HSE12s gives a sheet of UB2O6 in C2/c (2 layers) an ionization potential of 9.66 eV. HISS predicts that Sc$_2$IrCoGa$_4$ (0 1 0) in Amm2, no. 38 (8.1 Å thin film) has a work function of 4.49 eV. LDA gives Ir$_2$Si (1 0 0) in Pnma, no. 62 (13.1 Å thin film) (remark: doubtful: it includes the strain energy of another functional's geometry) a surface energy of 2.82 J/m². HSE06@PBE predicts that a neutral O-site vacancy (site 1 of 3) in θ-Al$_2$O$_3$ in C2/m, no. 12 (30 atoms per supercell) has a theoretical widest gap near the Fermi level of 4.778 eV and a theoretical gap between filled and empty levels of 4.778 eV. In experiments on undoped Al2O3 (θ, C2/m), the band gap is 7.4 eV. r²SCAN+rVV10 gives a W substitutional on Zr in ZrSe$_3$ in P2$_1$/m, no. 11 (1-in-12 replacement) (remark: doubtful: the k-mesh, or the interpolation on it, may be too coarse) a lattice constant a of 5.329 Å, a lattice constant b of 3.732 Å, a lattice constant c of 9.461 Å, a mean distance from the doped site to its 8 nearest neighbours of 2.658 Å and a change in volume per atom of -3.077 %. HSE06 gives a (001) slab of CaMgF$_4$ (thickness: approx. 8 Å, indexing: ordered cell, substitution: Br for outermost F) an electron affinity of 2.07 eV. HSE06 gives LaRuIrB$_2$ in I$\bar{4}$m2, no. 119 a density of states within about 0.2 eV of the Fermi level of 0.181 states/eV per atom. MACE-MPA-0 (machine-learned potential) gives the (10-10) surface of Sc2Mn3Ge in P63/mmc (4.2 Å film) a surface energy of 1.61 J/m². vdW-DF-cx gives an Au substitutional on Cu in Ir$_4$Cu in I4/m, no. 87 (1-in-8 replacement) a density of states within about 0.4 eV of the Fermi level of 0.951 states/eV per atom. HSE06 predicts that a Ba substitutional on Ca in Ca$_2$Ni$_4$InSb$_3$ in C222, no. 21 (1-in-6 replacement) has a density of states within about 0.4 eV of the Fermi level of 0.396 states/eV per atom. SevenNet-l3i5 (machine-learned potential) predicts that InBi in P4/nmm, no. 129 has an energy of formation of -0.01 eV per atom. PBEsol predicts that a (110) film of Zr4NS (about 8 Å thick ({100} on the underlying tetragonal axes), with Te for the outermost S) has a theoretical band gap of 0.00 eV. SevenNet-0 (machine-learned potential) gives a Co substitutional on Nb in A15 Nb$_3$Sn (1-in-24 replacement) a substitution energy of 0.54 eV. r2SCAN gives CoCu$_4$Al$_2$ in I4mm, no. 107 a density of states within about 0.4 eV of the Fermi level of 0.410 states/eV per atom, a spin polarisation near the Fermi level of -28.19 % and a largest spin moment on one atom of 1.966 μB. HSE06 gives a neutral Sb-on-Te antisite defect (site 2 of 3) in La$_2$SbTe$_3$ in P4/nmm, no. 129 (24-atom supercell, referenced to the pure elements) (remark: doubtful: it includes the strain energy of another functional's geometry) a defect formation energy of 1.85 eV. HSEsol predicts that Au substituting for Pd (site 5 of 7) in Pd13Ag3 in Amm2 (1 in 26) has a density of states within about 0.4 eV of the Fermi level of 0.950 states/eV per atom. r2SCAN gives a neutral Si-site vacancy in GdSiO in C2/m, no. 12 (24-atom supercell, referenced to the pure elements) a defect formation energy of 2.41 eV. PET-OMat-S (machine-learned potential) gives YFeCrSi$_2$ in I$\bar{4}$m2, no. 119 an energy of formation of -0.56 eV per atom. r2SCAN gives a Nb substitutional on Ta (site 1 of 4) in Ti$_3$Ta$_4$SiC$_4$ in P3m1, no. 156 (1-in-16 replacement) a substitution energy of 0.02 eV. HSE06 gives CoAl$_6$Si$_2$ in P31m, no. 157 a density of states within about 0.4 eV of the Fermi level of 0.194 states/eV per atom. r2SCAN gives a neutral Ba vacancy (4-fold site) in Ba3Ga2 in P4/mbm (30-atom cell, Ba-rich) a defect formation energy of 1.11 eV. r2SCAN predicts that Mg$_3$TiNi$_4$ in P4/mmm, no. 123 has a density of states within about 0.2 eV of the Fermi level of 0.641 states/eV per atom. PET-MAD-S 1.6 (machine-learned potential) gives Nb$_2$V$_3$Al in P6$_3$/mmc, no. 194 a bulk modulus of 148 GPa. PET-OMAD-S (machine-learned potential) predicts that MgPb$_7$S$_8$ in C2/m, no. 12 has an energy of formation of -0.65 eV per atom. PBEsol gives Ba$_2$PbF$_6$ (1 0 0) in Immm, no. 71 (6.4 Å thin film) an electron affinity of 0.97 eV. rev-vdW-DF2 predicts that NbWS$_4$ in Cm, no. 8 has a density of states within about 0.2 eV of the Fermi level of 0.484 states/eV per atom. GAM predicts that Sr$_2$CaCu$_3$O$_6$ in C2/m, no. 12 has a density of states within about 0.4 eV of the Fermi level of 0.291 states/eV per atom and an energy of mixing from SrCuO2 and CaCuO2 in the P4/mmm structure of 7.639 meV/atom. SCAN+rVV10 predicts that phi-AgIn2 in I4/mcm has a density of states within about 0.4 eV of the Fermi level of 0.380 states/eV per atom. HSE06 gives a 2D sheet of ZrI$_2$ an ionization potential of 4.49 eV. PBEsol gives Ti$_4$AlAsN$_2$ in P$\bar{6}$m2, no. 187 a density of states within about 0.4 eV of the Fermi level of 0.456 states/eV per atom. rMS-RPBEl predicts that a neutral Rh-site vacancy in LaRhAsO in P4/nmm, no. 129 (32 atoms per supercell) has a density of states within about 0.4 eV of the Fermi level of 0.384 states/eV per atom. SG4 gives a Cd substitutional on Ga (5-fold site) in LaAu$_4$Ga$_3$ in P4/mmm, no. 123 (1-in-12 replacement) a density of states within about 0.4 eV of the Fermi level of 0.443 states/eV per atom.